compound & symmetry & functional & remark & total energy with respect to the Pmn21-ordered phase [meV per atom] \\
\hline
PdPtB & P2/m & PET-MAD-S 1.6 (machine-learned potential) & - & -7.095 \\
Li3TaO4 & Pm & r²SCAN & doubtful: it includes the strain energy of another functional's geometry & 183.9 \\